Calculated properties

r²SCAN run on Fe3Hf2Ru3Sn3Ti in Imm2 finished: formation energy from the elements = -0.3 eV atom⁻¹
r²SCAN run on In2Ga2BSb5 in I-4m2 finished: formation energy from the elements = 0.0 eV atom⁻¹
PBEsol run on Al4GeO10Ti in Amm2 finished: formation energy from the elements = -2.8 eV atom⁻¹
PBEsol run on PPt5Si in P4/mmm finished: formation energy from the elements = -0.4 eV atom⁻¹
PBEsol run on CdPb4S5 in R-3m finished: formation energy from the elements = -0.6 eV atom⁻¹
LDA run on BeCdSe2 in Pmc2_1 (remark: doubtful: it includes the strain energy of another functional's geometry) finished: formation energy from the elements = -0.6 eV atom⁻¹
r²SCAN run on BaMgSr in Imma finished: formation energy from the elements = 0.0 eV atom⁻¹
PBEsol run on PtTiZr in I4mm finished: formation energy from the elements = -0.7 eV atom⁻¹
LDA run on Ga4AlAs2Sb3 in Cm finished: formation energy from the elements = -0.2 eV atom⁻¹
optPBE-vdW run on Cd3SnSe4 in I-42m finished: formation energy from the elements = -0.5 eV atom⁻¹
PET-OMat-S (machine-learned potential) run on As3Ga3NSb in Pmm2 finished: formation energy from the elements = 0.1 eV atom⁻¹
MACE-MPA-0+D3(BJ) (machine-learned potential) run on Rb2S in P4_2/mnm finished: formation energy from the elements = -1.0 eV atom⁻¹; vs experiment: Rb2S (Fm-3m): formation enthalpy -83.2 kcal/mol (298 K)
HSE06 run on Cl3FNbRb2 in Immm finished: formation energy from the elements = -1.7 eV atom⁻¹
r2SCAN+rVV10 run on LaSc2Ga2 in I4/mmm finished: formation energy from the elements = -0.6 eV atom⁻¹
SevenNet-0 (machine-learned potential) run on AlLiO8Se2 in C2/m finished: formation energy from the elements = -1.3 eV atom⁻¹
HSE06 run on C3Ta2Zr in P4/nmm finished: formation energy from the elements = -0.8 eV atom⁻¹